Computed values

According to rev-vdW-DF2, pseudomorphic Ti/Ag(110) (remark: the same calculation in r2SCAN+rVV10 missed its lab check on wetting) has an energy per atom to add monolayer 1 from the unstrained bulk metal (negative if it wets) of 1.02 eV, an energy per atom to add monolayer 2 from the unstrained bulk metal of 0.06 eV, an energy per atom to add monolayer 3 from the unstrained bulk metal of -0.31 eV, a change in surface energy from the first monolayer, against the bulk metal of 1.37 J/m², a binding energy per atom of the first monolayer against free atoms (positive if bound) of 4.36 eV and an energy per atom to bury the first monolayer under the substrate's top layer of -0.57 eV.
According to rev-vdW-DF2, CHNH₂(a) → CNH₂(a) + H(a) on the Al-terminated (100) face of RuAl (remark: this method missed its lab check) has an activation barrier from the adsorbed reactant of 1.05 eV.
According to rev-vdW-DF2//r²SCAN+rVV10, the reaction [C4H10O3P]* + MoCl5 → Cl* + [C4H10O3P]MoCl4* at a full inhibitor layer of butylphosphonic acid (bound by BuPO3H2 → PC4H10O3* + ½ H2; 5.4 per nm²), less one molecule per cell, on pristine Cu(111) (1.48 nm² supercell) (remark: not checked against measurements; the reference layer relaxed to a lower form; the top may be a constrained point on the way into the layer) has a transition-state energy (relative to the separated reactants) of 0.39 eV.
According to HSE06, an Ag_{Si} center in zinc-blende Si₀.₅Ge₀.₅ (ordered alloy, ground-state structure in each charge state) (remark: the spin is unsure; not checked against measurements) has a transition level above the valence band top at a hydrostatic volume change of -1.5% (0/-1) of 0.499 eV, a transition level above the valence band top at a hydrostatic volume change of +1.5% (0/-1) of 0.503 eV, a transition level above the valence band top at -2% biaxial strain in the (001) plane in the most favourable orientation (0/-1) of 0.475 eV, a transition level above the valence band top at +2% biaxial strain in the (001) plane in the most favourable orientation (0/-1) of 0.413 eV, a transition level above the valence band top at -1% strain under uniaxial stress along [110] in the most favourable orientation (0/-1) of 0.404 eV and a transition level above the valence band top at +1% strain under uniaxial stress along [110] in the most favourable orientation (0/-1) of 0.456 eV.
According to r²SCAN, an O atom (bonded to 3 In and 1 Zn at 2.05 to 2.33 Å) in reduced-density amorphous InGaZnO₄ (ρ = 5.24 g cm⁻³) (defect-free, melt-quenched sample 6) (remark: such values missed their lab check; a learned potential made the glass; the sign means little, as η is near 1) has a quadrupole coupling C_Q of ¹⁷O of 2.50 MHz and a field-gradient asymmetry η of 0.92.
At the HSE06 (relaxed in HSE06) level, H interstitial in amorphous In₂O₃ (simulation cell of 180 atoms, sample ID 1, Fermi level at the conduction band bottom, energies vs. ½H₂) (remark: a learned potential made the glass; not checked against measurements; includes a lasting rearrangement of the glass) shows a formation energy at the most stable site (charge -1, as a hydroxyl beside two trapped electrons) of 0.44 eV.
At the transition-state theory on rev-vdW-DF2//r²SCAN+rVV10 (no better than guessing on published processes) level, the initial uptake of MoO2Br2 with no inhibitor on bare Mo(110) surface relative to amorphous HfO₂ with 6.7 OH nm⁻² (precursor pressure of 10 Pa) (remark: this method missed its lab check on sticking probabilities; first steps on ideal surfaces, not a film's selectivity; one patch of a glass that a learned potential made; the limits are for a further step that takes 1 s or no time; this approach missed its lab check on selectivity; uptake on Mo(110) may be too high) shows a lower limit of log10 of the uptake rate on Mo(110) over that on HfO2 (550 °C) of 0.0 and a upper limit of log10 of the uptake rate on Mo(110) over that on HfO2 (550 °C) of 1.1.
According to PBE0-D3(BJ)/SMD//B3LYP-D4, the aqueous cleavage of the Zr-O bond of Zr(OH)2F-OZr(OH)3 (a cluster model of ZrO2) by HF2⁻ (3 further explicit waters, etchant at 1 mol/L, a path on which the metal first binds the new group) (remark: this method missed its lab check; includes the metal's uptake of water; the metal may hold too few waters; forms with a further bridge, which can be much lower, were left out) has a Gibbs energy of the reactant complex relative to the separated reactants (25 °C) of -43.6 kJ/mol, a Gibbs energy of the first transition state relative to the separated reactants (Zr-F forms, 25 °C) of -26.6 kJ/mol, a Gibbs energy of the first intermediate relative to the separated reactants (with the bond whole and a new group other than water on the metal, 25 °C) of -93.5 kJ/mol, a Gibbs energy of the second transition state relative to the separated reactants (Zr-F forms, 25 °C) of -61.7 kJ/mol, a Gibbs energy of the second intermediate relative to the separated reactants (with the bond whole and a new group other than water on the metal, 25 °C) of -126.6 kJ/mol and a Gibbs energy of the third transition state relative to the separated reactants (Zr-O breaks, 25 °C) of -75.3 kJ/mol.
At the r²SCAN level, an As DB [one Al, one Ga, one In back-bonded] near the Al2O3/As-terminated In0.5Ga0.5As(001) interface (1.0 Å into the In0.5Ga0.5As from interface 2, the lower As-terminated (001) face of In0.5Ga0.5As against Al2O3, total charge 0, reaction: As-H + H2O → As-OH + H2) (remark: one path at one site in one model; an end point may not be fully relaxed; the path dips below its start; not checked against measurements) shows an energy of the initial state relative to the neutral passivated site alone and H2O in the gas of -0.18 eV.
According to PBEsol ΔSCF on r²SCAN+rVV10 geometries, a surface Zr atom (bonded to 7 O; 1.2 Å below the surface's top heavy atom; one of 3 alike) of hydroxylated monoclinic ZrO2(-111), with 4.5 bridging OH per nm² (remark: its lab check passed, but had no case like this; its calibration, in a metal, may not carry over; less sure for a transition metal in a compound) has a core-level Zr 3d5/2 binding energy (from the vacuum level, calibrated to one measured line) of 186.21 eV.
At the RPBE//rev-vdW-DF2 level, SiClI₂(a) → SiI₂(a) + Cl(a) on the Si-terminated (101̄2) face of TaSi₂ (remark: not checked against measurements) shows a reaction energy (each species adsorbed separately) of -0.12 eV.
At the r²SCAN level, Al_Ge at the 90° Shockley partial in Ge (germanium) (space group Fd3̄m) (Burgers vector 1/6⟨112⟩, line along ⟨110⟩, glide plane (111), core structure: glide set, with the double-period reconstruction, one defect per 16.1 Å of line) (remark: this method missed its lab check in Si) shows a binding energy to the dislocation (positive if they attract, charge -1) of 0.32 eV.